rutile-type VF2 (001), 6.6 Å thin film
functional: CHGNet 0.3.0 (machine-learned potential)
surface formation energy: 0.77 J/m^2

argutite (GeO2), (101) facet, 12.1 Å thin film
functional: DFT-PBEsol
surface formation energy: 1.62 J/m^2

rock-salt MgS (space group Fm-3m), (110) surface, 9.2 Å film
functional: MACE-MPA-0 (machine-learned potential)
surface formation energy: 0.84 J/m^2

CdZnSeTe (11-20) (space group P3m1), 6.4 Å thin film
functional: SevenNet-l3i5 (machine-learned potential)
surface formation energy: 0.14 J/m^2

orthorhombic SnS (010) (space group Pnma), 6.0 Å thin film
functional: DFT-PBE
surface formation energy: 0.39 J/m^2

hafnium zirconium nitride Hf5ZrN6 (space group P-62m), (10-10) facet, 14.2 Å thin film
functional: DFT-r2SCAN
remark: doubtful: it includes the strain energy of another functional's geometry
surface formation energy: 2.70 J/m^2

Ba-Hg compound BaHg (space group Pm-3m), (110) facet, 14.4 Å thin film
functional: DFT-PBEsol
surface formation energy: 0.50 J/m^2

indium gallium aluminum arsenide InGaAlAs3 (space group P3m1), (11-20) facet, 6.2 Å thin film
functional: revTPSS
remark: doubtful: it includes the strain energy of another functional's geometry
surface formation energy: 0.60 J/m^2

lutetium scandium aluminum nitride LuScAlN3 (space group Imm2), (010) facet, 6.8 Å thin film
functional: DFT-PBE
remark: doubtful: it includes the strain energy of another functional's geometry
surface formation energy: 0.98 J/m^2

LiBiSeTe (space group Pmn21), (100) surface, 4.4 Å film
functional: DFT-r2SCAN
remark: doubtful: it includes the strain energy of another functional's geometry
surface formation energy: 0.15 J/m^2

magnesium cadmium zinc oxide MgCdZn4O6 (space group Cm), (010) facet, 10.0 Å thin film
functional: MACE-MPA-0 (machine-learned potential)
surface formation energy: 0.85 J/m^2

HfSnO4 (space group Pnc2), (010) surface, 7.3 Å film
functional: DFT-r2SCAN
surface formation energy: 2.14 J/m^2

Ge5C (space group Imm2), (100) surface, 5.7 Å film
functional: RPBE
remark: doubtful: it includes the strain energy of another functional's geometry
surface formation energy: 0.78 J/m^2

rock-salt SnTe (space group Fm-3m), (001) surface, 12.5 Å film
functional: DFT-PBEsol
surface formation energy: 0.23 J/m^2

Co-Ni-Cu compound CoNiCu (space group Imm2), (100) facet, 6.2 Å thin film
functional: DFT-PBEsol
surface formation energy: 2.48 J/m^2

ordered In0.5Al0.5N (11-20) (space group R3m), 9.9 Å thin film
functional: DFT-PBEsol
surface formation energy: 1.54 J/m^2